Compound, Case, Theory, Remark, Result
"4H-SiC(0001), with one OH on each top Si atom", "Br atom (bonded to Hf; accepting an H bond from O; one of 4 alike) of intact adsorbed HfBr4, coverage 1.02 per nm²", HSE06 ΔSCF on r2SCAN+rVV10 geometries, not checked against measurements; an idealized termination, Br 3d5/2 binding energy shift relative to Br bonded to Hf in gas-phase HfBr4 -3.47 eV
pristine RuAl(110), "Br atom (bonded to 2 Ru and Al of the surface) of reacted HBr (split into Br (on Al and Ru) and H (on Ru)), adsorbed at an areal density of 1.00/nm²", r2SCAN ΔSCF on r2SCAN+rVV10 geometries, not checked against measurements; other products may be lower, "ΔBE(Br 3d5/2) vs. Br bonded to H in HBr(g) (adsorbate-free surface work function Φ added) -3.55 eV; initial-state contribution to the Br 3d5/2 core-level shift relative to Br bonded to H in gas-phase HBr, with the work function of the adsorbate-free surface added 0.46 eV; core-hole screening part of the Br 3d5/2 CLS relative to Br bonded to H in an isolated HBr molecule, with the pre-adsorption surface work function added to the binding energy -4.01 eV"
"Ru(0001), with a quarter layer of O in hcp hollows (2×2)", "Br atom (in Br2Si; bonded to Si) of reacted SiBr4 (split into Br2Si (on O and Ru) and 2 × Br (on Ru)), coverage 0.99 per nm²", r2SCAN ΔSCF on r2SCAN+rVV10 geometries, not checked against measurements; other products may be lower, "ΔBE(Br 3d5/2) vs. Br bonded to Si in SiBr4(g) (adsorbate-free surface work function Φ added) -2.60 eV; initial-state contribution to the Br 3d5/2 core-level shift relative to Br bonded to Si in gas-phase SiBr4, with the work function of the adsorbate-free surface added -0.50 eV; core-hole screening part of the Br 3d5/2 CLS relative to Br bonded to Si in an isolated SiBr4 molecule, with the pre-adsorption surface work function added to the binding energy -2.10 eV"
uncovered (111) face of copper, "Br atom (in Br3Si; bonded to Si) of reacted SiBr4 (split into Br3Si (on Cu) and Br (on Cu)), adsorbed at an areal density of 1.14/nm²", r2SCAN ΔSCF on r2SCAN+rVV10 geometries, not checked against measurements; other products may be lower, "ΔBE(Br 3d5/2) vs. Br bonded to Si in SiBr4(g) (adsorbate-free surface work function Φ added) -2.55 eV; initial-state contribution to the Br 3d5/2 core-level shift relative to Br bonded to Si in gas-phase SiBr4, with the work function of the adsorbate-free surface added -0.27 eV; core-hole screening part of the Br 3d5/2 CLS relative to Br bonded to Si in an isolated SiBr4 molecule, with the pre-adsorption surface work function added to the binding energy -2.28 eV"
beta-Si3N4 (0001) (clean surface), "Br atom (bonded to H, and to Si of the surface) of intact adsorbed HBr, adsorbed at an areal density of 0.67/nm²", HSE06 ΔSCF on r2SCAN+rVV10 geometries, "not checked against measurements; the surface is metastable, as it has a lower form; at best metastable, as a reacted form is lower", Br 3d5/2 binding energy shift relative to Br bonded to H in gas-phase HBr 0.14 eV
"hydroxylated α-Al2O3(0001), with 15.3 bridging OH per nm²", "Br atom (in Br3Hf; bonded to Hf; accepting an H bond from O; Br-Hf 2.56 Å; one of 2 alike) of the adsorbed product of the step O-H* + HfBr4 → O-HfBr3* + HBr, coverage 0.73 per nm²", HSE06 ΔSCF on r2SCAN+rVV10 geometries, not checked against measurements; the product may have lower forms, Br 3d5/2 binding energy shift relative to Br bonded to Hf in gas-phase HfBr4 -3.14 eV
"hydroxylated α-cristobalite SiO2(101) (single silanols, 4.9 OH/nm²)", "Br atom (bonded to Ti; one of 4 alike) of intact adsorbed TiBr4, adsorbed at an areal density of 0.61/nm²", r2SCAN ΔSCF on r2SCAN+rVV10 geometries, not checked against measurements, Br 3d5/2 binding energy shift relative to Br bonded to Ti in gas-phase TiBr4 -1.13 eV; initial-state contribution to the Br 3d5/2 core-level shift relative to Br bonded to Ti in gas-phase TiBr4 -0.44 eV; final-state term of ΔBE(Br 3d5/2) vs. gas-phase TiBr4 (reference Br bonded to Ti) -0.69 eV
Cl-covered Si(100)-p(2×1) with all dimers doubly occupied (one Cl per dimer Si), "Br atom (in Br3Hf; bonded to Hf; one of 3 alike) of reacted HfBr4 (split into Br3ClHf (with Cl from the slab, with no bond to the surface) and Br (on Si)), adsorbed at an areal density of 0.85/nm²", r2SCAN ΔSCF on r2SCAN+rVV10 geometries, not checked against measurements; other products may be lower, Br 3d5/2 binding energy shift relative to Br bonded to Hf in gas-phase HfBr4 -0.89 eV; initial-state contribution to the Br 3d5/2 core-level shift relative to Br bonded to Hf in gas-phase HfBr4 -0.05 eV; final-state term of ΔBE(Br 3d5/2) vs. gas-phase HfBr4 (reference Br bonded to Hf) -0.84 eV
clean monoclinic HfO2(001) surface, "Br atom (bonded to Hf of the surface; accepting an H bond from O) of reacted HBr (split into Br (on Hf) and H (on O)), adsorbed at an areal density of 0.95/nm²", HSE06 ΔSCF on r2SCAN+rVV10 geometries, "not checked against measurements; the surface is metastable, as it has a lower form; other products may be lower", Br 3d5/2 binding energy shift relative to Br bonded to H in gas-phase HBr -2.63 eV
"bare NiSi(010), in the setting Pnma, whose b is the shortest axis", "Br atom (bonded to Si of the surface) of reacted SiBr4 (split into Br3Si (on Ni and Si) and Br (on Si)), coverage 0.89 per nm²", r2SCAN ΔSCF on r2SCAN+rVV10 geometries, "not checked against measurements; the thin slab distorts; the surface is metastable, as it has a lower form; other products may be lower", "ΔBE(Br 3d5/2) vs. Br bonded to Si in SiBr4(g) (adsorbate-free surface work function Φ added) -3.00 eV; initial-state contribution to the Br 3d5/2 core-level shift relative to Br bonded to Si in gas-phase SiBr4, with the work function of the adsorbate-free surface added -0.56 eV; core-hole screening part of the Br 3d5/2 CLS relative to Br bonded to Si in an isolated SiBr4 molecule, with the pre-adsorption surface work function added to the binding energy -2.44 eV"
pristine AlN(10-10), "Br atom (bonded to Al of the surface) of reacted HBr (split into Br (on Al) and H (on N)), adsorbed at an areal density of 1.08/nm²", r2SCAN ΔSCF on r2SCAN+rVV10 geometries, not checked against measurements; other products may be lower, Br 3d5/2 binding energy shift relative to Br bonded to H in gas-phase HBr -3.72 eV; initial-state contribution to the Br 3d5/2 core-level shift relative to Br bonded to H in gas-phase HBr -1.64 eV; final-state term of ΔBE(Br 3d5/2) vs. gas-phase HBr (reference Br bonded to H) -2.08 eV
uncovered (110) face of molybdenum, "Br atom (bonded to 3 Mo of the surface) of reacted HBr (split into Br (on Mo) and H (on Mo)), adsorbed at an areal density of 0.89/nm²", PBEsol ΔSCF on r2SCAN+rVV10 geometries, not checked against measurements; other products may be lower, ΔBE(Br 3d5/2) vs. Br bonded to H in HBr(g) (adsorbate-free surface work function Φ added) -2.87 eV